Simulation summary

Formula & System & Theory & Remark & O 1s BE (vs. E$_{vac}$ of the adsorbate-free surface, one-point calibration to experiment) [eV] & O 1s binding energy shift relative to the substrate peak [eV] \\
\hline
hydroxylated m-HfO$_{2}$($\bar{1}$11) with terminal and bridging OH coverages of 2.3 and 2.3 nm⁻² & O atom (in C2CoNO3; bonded to C; one of 2 alike) of the adsorbed product of the step Co(CO)3(NO) → Co(CO)2(NO)* + CO, coverage = 0.76/nm2 & PBEsol ΔSCF on r²SCAN+rVV10 geometries & its lab check passed, but had no case like this; the product may have lower forms; less sure, as electrons probably drifted into a level that the hole pulls down & 538.23 & 2.88 \\